Q: What does HSE06 give for substitutional Sb on the W site in freestanding 2H-WSe2 monolayer (remark: r2SCAN+rVV10 and HSE06 give different structures; such sites, shapes and spins missed their lab check)?
A: The nearest-neighbour Sb–Se distance in charge state -1 is 2.65 Å and the atomic charge of Sb by Bader partitioning, total charge -1 is 1.27 e.